Computed values

Formula & Theory & Volumetric mass density [g/cm3] & Energy relative to competing phases [meV atom⁻¹] & Energy of cohesion [eV/atom] & DOS at the Fermi level [per eV per atom] & lab value \\
\hline
MAX-phase AlTi$_2$N & r²SCAN & 4.34 & -41 & 5.73 & 0.46 & density = 4.3 g/cm³ \\